1. baddeleyite-type HfO₂, Sr–vacancy defect pair (Sr_Hf–V_O), on the O site with 3 Hf neighbours at a mean 2.08 Å, net spin 0 μB at charge +2 and 1 μB at charge +1, in a metastable form at charge +1: DD-r²SCAN (remark: one charge is never the lowest (negative U); such barriers missed their lab check, and real ones can be far lower) Eb (Marcus), electron capture, q = +2 0.17 eV
2. monoclinic ZrO2 in P21/c, C on O's site, on the O site with 3 Zr neighbours at a mean 2.09 Å, net spin 0 μB at charge +6 and 1 μB at charge +5: DD-r²SCAN (remark: it has rearranged away from the named sites; one charge is never the lowest (negative U); an unsure charge correction; such barriers missed their lab check, and real ones can be far lower) Eb (Marcus), electron capture, q = +6 0.08 eV
3. 4H-SiC, Mg–vacancy defect pair (Mg_Si–V_Si), on the quasi-cubic site of Si and the quasi-cubic site of Si, net spin 0 μB at charge 0 and 1 μB at charge -1, in a metastable form at charge -1: HISS (remark: the same atoms are lower as another defect; the spin is unsure; may be a broken-symmetry spin state; other motions may carry the capture; such barriers missed their lab check, and real ones can be far lower) Eb (Marcus), electron capture, q = 0 0.69 eV
4. beta-Ga₂O₃, Zr–vacancy defect pair (Zr_Ga–V_Ga), on the Ga site with 4 O neighbours at a mean 1.84 Å and the Ga site with 4 O neighbours at a mean 1.84 Å, net spin 2 μB at charge 0 and 1 μB at charge -1: DFT-HSE06 (remark: it has rearranged away from the named sites; one charge is never the lowest (negative U); the carrier changes its orbital on the way; such barriers missed their lab check, and real ones can be far lower) Eb (Marcus), electron capture, q = 0 0.21 eV
5. diamond cubic Si in Fd-3m, no. 227, Sb–Te defect pair (Sb_Si–Te_Si), net spin 1 μB at charge +2 and 0 μB at charge +1: HISS (remark: it has rearranged away from the named sites; the pair isn't bound at some charges; other motions may carry the capture; one vibration describes it poorly; such barriers missed their lab check, and real ones can be far lower) Eb (Marcus), electron capture, q = +2 0.12 eV
6. low quartz (SiO₂), F–Mg defect pair (F_O–Mg_Si), net spin 1 μB at charge 0 and 0 μB at charge -1: DFT-r2SCAN (remark: the carrier changes its orbital on the way; such barriers missed their lab check, and real ones can be far lower) Marcus activation energy for hole capture by the defect in charge state -1 0.06 eV